* the gas-phase reaction ScF3 → ScF2 + F: ωB97M-V//PBE0-D3(BJ) (remark: not checked against measurements) bond dissociation enthalpy at 298 K 656.5 kJ/mol, Gibbs energy of reaction at 298 K and 1 bar 616 kJ/mol, Gibbs energy of reaction at 500 K and 1 bar 587 kJ/mol, Gibbs energy of reaction at 700 K and 1 bar 559 kJ/mol
* Si–N bond scission in aqueous Si(CH3)(NH2)2-NHSiH3, a molecular model of SiCN, by H2O with the aid of H3PO4, 3 further explicit waters, etchant at 1 mol/L, associative path: r2SCAN-D4/SMD//B3LYP-D4 (remark: this method missed its lab check; the change with temperature is unreliable; probably overstates the barrier, as another protonated group would leave first; ωB97M-V's Si-N barriers are far below those from measured etch rates) log10 of the Eyring rate per bond in s⁻¹ (80 °C, 1 mol/L of etchant) 7.2, log10 of the Eyring rate per bond in s⁻¹ (160 °C, 1 mol/L of etchant) 7.8